{"formula": "CsCl-type MgTl", "xc": "PBEsol, Reuss's bound at 300 K", "Reuss-averaged bulk modulus at 300 K (PBEsol) [GPa]": 35}
{"formula": "hexagonal Dy2NiAs2", "sg": "#194", "xc": "PBEsol, Reuss's bound at 300 K", "Reuss-averaged bulk modulus at 300 K (PBEsol) [GPa]": 101}
{"formula": "orthorhombic LiAg", "sg": "#62", "xc": "PBEsol, Reuss's bound at 300 K", "Reuss-averaged bulk modulus at 300 K (PBEsol) [GPa]": 44}
{"formula": "tetragonal ThIr2Si2", "sg": "#139", "xc": "PBEsol, Reuss's bound at 300 K", "Reuss-averaged bulk modulus at 300 K (PBEsol) [GPa]": 198.6}
{"formula": "MgCrHf2N4", "sg": "I-4m2", "xc": "PBEsol, Reuss's bound at 300 K", "Reuss-averaged bulk modulus at 300 K (PBEsol) [GPa]": 218}